First-principles data

compound	symmetry	system	method	remark	result
Ti3SiC2	P63/mmc	dilute Cr solute	DFT (r2SCAN)	it replaces Ti; with a chemical potential of -1.5 eV for the replaced atom	heat of solution from its element 0.30 eV
Ba3Ga2ZrO8	P-3m1	(10-10) surface, ending in BaGaO2 over 2 O, from the bulk band edges	hybrid DFT (HSE06)	-	electron affinity 0.1 eV
cubic scandia	-	complex of Al incorporated on the Sc sublattice and N incorporated on the O sublattice	hybrid DFT (HSE06)	Al_Sc–N_O(+5) can rearrange into a lower defect; the host may rearrange around Al_Sc–N_O(+5)	transition level above valence band (+5/+4) 0.26 eV; transition level below conduction band (+5/+4) 5.44 eV
lead diselenide(111)	C2/m, no. 12	outermost layer Se, subsurface Se and Pb, from the bulk band edges	hybrid DFT (HSE06)	-	ionization energy 5.2 eV
CaZnO2	Pna21, no. 33	Li incorporated on the Zn sublattice	r2SCAN with HSE06 band edges	-	zero phonon line (electron capture at charge 0) 2.69 eV; relaxation energy (electron capture at charge 0) 0.81 eV; mean phonon energy (electron capture at charge 0) 57 meV; lower bound on the Huang Rhys factor (electron capture at charge 0) 14.3; classical barrier to nonradiative capture (electron capture at charge 0) 1.09 eV; emission peak if radiative (electron capture at charge 0) 1.88 eV
As2TeSe2	C2/m, no. 12	Ge incorporated on the As sublattice, Wyckoff position 4i (0.3, 0, 0.86)	r2SCAN+rVV10 with HSE06 band edges	The perfect crystal gains by a distortion that a defect or a carrier set off in another calculation, so it is probably unstable at 0 K, and these numbers are for the undistorted form	unpaired electrons (charge +1) 0.00; unpaired electrons (charge 0) 1; unpaired electrons (charge -1) 0.00
BaMnFeF7	P21/c, no. 14	-	r2SCAN+U	-	calculated band gap 1.8 eV
Ba5Hf4S13(001)	I4/mmm, no. 139	outermost layer S, subsurface Ba	r2SCAN+rVV10	-	empty surface states below conduction bottom 0.15 eV; tensile surface stress averaged over directions 0.5 N/m